Calculated properties

crystal	system	functional	remark	log10 of the equilibrium fractional coverage by the intact molecule, ignoring reactions (250 °C)
amorphous SiO2 with 4.1 OH per nm², carrying the product of O-H* + Mo(NtBu)2(NMe2)2 → O-Mo(NtBu)2(NMe2)* + HNMe2	H2 adsorbed, 1.45 nm² cell, gas at 10 Pa	transition-state theory on r2SCAN+rVV10	not checked against measurements; one patch of a glass that a learned potential made; the slab has a lower form	-7.6